{"formula": "gas-phase dissociative ionization e⁻ + TiCl3(SMe) → TiCl2(SMe)⁺ (rearranged) + Cl + 2 e⁻", "xc": "ωB97M-V//ωB97X-D3(BJ)", "remark": "not checked against measurements", "thermochemical reaction threshold ΔE(0 K) [eV]": 12.14}
{"formula": "the gas-phase ion-pair formation e⁻ + SnH(NMe2)2 → SnH(NMe2)⁺ + NMe2⁻ + e⁻", "xc": "PBE0-D3(BJ)//ωB97X-D3(BJ)", "remark": "not checked against measurements", "thermochemical reaction threshold ΔE(0 K) [eV]": 8.21}
{"formula": "gas-phase dissociative electron attachment e⁻ + SiEtCl → SiCl + C2H5⁻", "xc": "B2GP-PLYP-D3(BJ)//ωB97X-D3(BJ)", "remark": "not checked against measurements", "thermochemical reaction threshold ΔE(0 K) [eV]": 3.22}
{"formula": "the gas-phase ion-pair formation e⁻ + SiEtF3 → SiEtF2⁺ + F⁻ + e⁻", "xc": "CCSD(T)//ωB97X-D3(BJ)", "remark": "not checked against measurements", "thermochemical reaction threshold ΔE(0 K) [eV]": 11.25}
{"formula": "electron-induced loss of a singly charged iodine cation from gas-phase InFI leaving neutral InF and 2 free electrons", "xc": "CCSD(T)//ωB97X-D3(BJ)", "remark": "not checked against measurements", "thermochemical reaction threshold ΔE(0 K) [eV]": 10.88}
{"formula": "the gas-phase dissociative ionization e⁻ + ScH(OMe)2 → ScH(OMe)⁺ + OCH3 + 2 e⁻", "xc": "B2GP-PLYP-D3(BJ)//ωB97X-D3(BJ)", "remark": "not checked against measurements", "thermochemical reaction threshold ΔE(0 K) [eV]": 11.23}
{"formula": "EI fragmentation Mg(CF₃)Cl + e⁻ → [CF₃]⁺ + MgCl + 2e⁻ (gas phase)", "xc": "CCSD(T)//ωB97X-D3(BJ)", "remark": "not checked against measurements", "thermochemical reaction threshold ΔE(0 K) [eV]": 11.87}
{"formula": "Br atom elimination from NiHBr upon gas-phase electron capture to leave the NiH⁻ anion", "xc": "ωB97M-V//ωB97X-D3(BJ)", "remark": "not checked against measurements; a ground state's spin is unsure", "thermochemical reaction threshold ΔE(0 K) [eV]": 2.40}